Ga2O3 in the amorphous state, reaction Ga-O + H2S → Ga-SH + H-O of one molecule with one Ga-O bond, in the reactant complex for cleavage of one typical Ga–O bond (length 1.85 Å, Ga–O–Ga angle 126°, Ga center bound to 5 O, departing O to 2 Ga) | r2SCAN+rVV10 (remark: a learned potential made the glass; other bonds change too) | net atomic charge on the attacked Ga (Bader) 1.94 e | net atomic charge of the leaving O from Bader analysis -1.25 e | QTAIM charge of the molecule's S atom -0.10 e | Bader charge on the transferred H atom 0.10 e